Calculated properties

formula; space group; case; method; result
Al4Zr2C5; R-3m; uniaxially strained by +1.5% along [1-100], zero transverse strain; DFT-r2SCAN; "electronic density of states near the Fermi level (within about 0.4 eV) 0.151 states/eV per atom; energy relative to the unstrained structure 3.199 meV per atom; uniaxial stress (tension positive) 5.699 GPa"
CmPd3; Pm-3m; +1.5% [110] uniaxial strain; DFT-PBEsol; "electronic density of states near the Fermi level (within about 0.4 eV) 0.603 states/eV per atom; maximum spin magnetic moment on a single atom 6.611 μB; energy relative to the unstrained structure 1.787 meV per atom; uniaxial stress (tension positive) 2.203 GPa"
Mo2TiPtSe8; P2/m; P = 2 GPa; DFT-HSE06; electronic density of states near the Fermi level (within about 0.4 eV) 0.389 states/eV per atom
Sc2Pd4ZnIn; C2/m; chemically ordered, R-3m; DFT-PBEsol; electronic density of states near the Fermi level (within about 0.4 eV) 0.549 states/eV per atom
PdAg3Au3In5; P3m1; on the lattice of PdNi3Au3In5; DFT-HSE06; electronic density of states near the Fermi level (within about 0.4 eV) 0.304 states/eV per atom
Sc2Al6AsP3; Amm2; -; WC; electronic density of states near the Fermi level (within about 0.4 eV) 0.320 states/eV per atom
NbCu2CoAl2; Pmma; -; DFT-PBEsol; electronic density of states near the Fermi level (within about 0.4 eV) 0.569 states/eV per atom
C10Br22; P-1; -1.6% equibiaxial strain in (100); r2SCAN+D3(BJ); "electronic density of states near the Fermi level (within about 0.4 eV) 0.162 states/eV per atom; energy relative to the unstrained structure 1.018 meV per atom; mean biaxial stress (tension positive) -0.375 GPa"